Simulation summary

Calculations on SiWO4 in Cmmm with DFT-LDA yield a lowest optical phonon frequency at Γ (imaginary shown as negative) of 131.7 1/cm.
With r2SCAN meta-GGA, we obtain for rock-salt ZrN in Fm-3m (remark: without LO-TO splitting) a top zone-centre optical mode of 488 1/cm.
With DFT (PBEsol), we obtain for MgZn7S6Se2 in P3m1 (+3% biaxial strain in the (0001) plane, other dimensions held) an electron band mass of 0.14 m_e.
With DFT (PBEsol), we obtain for BaPd2CTe in P4mm a volumetric mass density of 7.896 g/cm^3, an average nearest-neighbor distance ⟨d_NN⟩ of 2.506 Å, an a of 3.912 Å, a c-axis lattice parameter of 6.730 Å and a mean Te-site bond distance (CN = 5) of 2.838 Å.
Calculations on PdNi in R-3m (-1.5% biaxial strain in the (0001) plane) with DFT (PBE) yield a calculated energy gap of 0.0 eV.
With r2SCAN meta-GGA, we obtain for SnWO5 in Pmm2 (at 8 GPa) a V/N of 13 A^3/atom.
Calculations on Fe2CoCu in I4/mmm with PET-OMat-S (machine-learned potential) yield a formation energy from the elements of 0.1 eV atom⁻¹.
Calculations on NbMo in Cmmm (+0.75% shear strain between [010] and [100]) with DFT-LDA yield an electronic density of states near the Fermi level (within about 0.2 eV) of 0.589 states/eV per atom, a mean carrier speed at the Fermi energy of 8.158 10⁵ m/s, an energy relative to the unstrained structure of 0.171 meV atom⁻¹ and a shearing stress of 0.454 GPa.
Calculations on HfZr2TiSe8 in I-42m with HSE06 hybrid DFT (remark: doubtful: the step to a band edge, which was taken from another method's bands, may not hold here) yield a calculated energy gap of 1.0 eV.
Calculations on SrScIr4 in F-43m (+4.5% biaxial strain in the (001) plane, other dimensions held) with DFT (PBE) yield a calculated energy gap of 0.0 eV.
With MACE-MPA-0 (machine-learned potential), we obtain for Ni2GeSi in P21/m (+2% biaxial strain in the (001) plane) an energy relative to the unstrained structure of 6.395 meV atom⁻¹ and a mean biaxial stress (tension positive) of 3.854 GPa.
With DFT (PBEsol), we obtain for Pb2HfZrO6 in Fm-3m a calculated minimum vertical band gap of 2.329 eV.
Calculations on MoTa2VO8 in Cm (-1% biaxial strain in the (001) plane) with revPBE yield a largest single-site spin moment (m_max) of 1.991 Bohr magnetons.
Calculations on Li2Ga2Se3Te in P3m1 (on the lattice of In2Ga2Se3Te) with PBE+D3(BJ) yield an average nearest-neighbor distance ⟨d_NN⟩ of 2.529 Å and a mean Li-site bond distance (CN = 4) of 2.567 Å.
Calculations on Co3PdSi4 in R3 (-1% biaxial strain in the (10-10) plane) with DFT (PBEsol) yield a V/N of 11 A^3/atom.
Calculations on Cu3Zn in R-3m with MS2 yield an electronic density of states near the Fermi level (within about 0.2 eV) of 0.273 states/eV per atom and a mean carrier speed at the Fermi energy of 10.45 10⁵ m/s.